Ca23PbW7PoO48 (P-1) by Slack's formula on r2SCAN's elastic constants → phonon thermal conductivity at T = 300 K (Slack model) 2.5 W/m-K